| Formula | Symmetry | Case | Method | Remark | Result | observed |
|---|---|---|---|---|---|---|
| La2O3 | No. 62 | - | r²SCAN+D3(BJ)-ATM | - | formation energy from the elements -3.65 eV/atom | La2O3 (A-type, P-3m1): formation enthalpy -1793.7 kJ/mol (298 K) |
| Ga4Se3STe2 | No. 8 | - | DFT (PBEsol) | - | mean atomic volume 27.4 Å3/atom | - |
| Zn2SnS4 | No. 82 | - | DFT (PBEsol) | - | softest optical mode frequency at q = 0 (negative if unstable) 90.75 cm-1; one-third of the trace of the high-frequency dielectric tensor 6.725; isotropically averaged refractive index n(λ → ∞) 2.593 | - |
| Sc4HfZrN4 | No. 12 | - | DFT (PBEsol) | - | formation energy from the elements -1.65 eV/atom | - |
| Al4GaN5 | No. 71 | -1.2% (001) biaxial strain | DFT (PBEsol) | without LO-TO splitting | highest optical phonon frequency at Γ 781 cm-1 | - |
| VZr2Se2S4 | No. 12 | - | rVV10 | - | Poisson's ratio from the Hill-averaged bulk and shear moduli 0.261 | - |
| WFe | No. 65 | - | LDA (VWN) | - | N(E) within ~0.2 eV of E_F 1.159 states/eV per atom | - |
| LaNi2As2 | No. 139 | +0.75% (001) biaxial strain | PET-MAD-S 1.6 (machine-learned potential) | - | softest optical mode frequency at q = 0 (negative if unstable) -34.53 cm-1 | - |
| YSc2AlO6 | No. 146 | - | DFT (PBEsol) | doubtful | electron effective mass 1.97 m_0 | - |
| VGeS4 | I41md | - | DFT-LDA | doubtful: it includes the strain energy of another functional's geometry | E_mix (ref. VS2 and GeS2, both P42/mnm) -8.959 meV per atom | - |
| chalcopyrite BeGeN2 | - | - | DFT (PBEsol) | - | compression modulus 202 GPa | - |
| Ba3Sc2Cu2O5Te2 | No. 139 | - | BEEF-vdW | - | formation energy from the elements -2.39 eV/atom | - |